We ran r2SCAN on monoclinic (P21/c) ZrO2 with Sc on 6.25% of the cation sites and F on 3.12% of the anion sites (stress-free, one quasi-random Zr30Sc2O62F2 cell) (remark: not checked against measurements) and found that its shortest edge of the pseudocubic cell is 5.158 Å, its middle edge of the pseudocubic cell is 5.211 Å and its longest edge of the pseudocubic cell is 5.335 Å.

We ran HSE06 (relaxed in HSE06) on O_i in a-In-Zn-O (In:Zn = 1:1) (at a site where it rests at charge 0 as a peroxide ion, with O bonded to Zn at 2.16 Å, In at 2.18 Å, In at 2.30 Å, and O bonded to Zn at 2.16 Å, In at 2.16 Å, In at 2.39 Å) (remark: a learned potential made the glass; not checked against measurements, and a related check on crystals missed; the RPA puts such levels lower in energy; one site in one model) and found that its transition level below conduction band (0/-2) is 0.72 eV.

When gaseous TiClBr2⁺ (singlet, cation of: dibromochlorotitanium) is calculated with ωB97X-D3(BJ), the Ti-Cl distance is 2.098 Å, the Ti-Br distance (center to ligand) is 2.237 Å, the Br-Ti-Br angle is 112 degrees, the smallest Br-Ti-Cl angle is 112 degrees and the largest Br-Ti-Cl angle is 113 degrees.

We ran ωB97M-V//ωB97X-D3(BJ) on the reactant complex for HfI$_{4}$ + Si(NH$_{2}$)$_{4}$ → Hf(NHSi(NH$_{2}$)$_{3}$)I3 + HI in the gas phase (singlet; second reactant: a molecular model of an amino group; surface modeled: silicon nitride) (remark: not checked against measurements) and found that its enthalpy at 298 K relative to the separated reactants is -168.8 kJ/mol.